{"compound": "Ba3CrSe5", "space_group": "P6_3/mcm, hexagonal", "method": "r²SCAN", "lowest plasma energy E_p over electric-field directions [eV]": 0.04, "principal plasma energy ratio ħω_p,mid/ħω_p,max": 0.01, "fraction of incident solar radiation absorbed by a flat surface [%]": 70, "T_vis (daylight, 10 nm thick film) [%]": 73, "localized surface plasmon resonance quality factor −ε_1/ε_2 at 633 nm": 0.00, "reflectivity at 633 nm [%]": 22}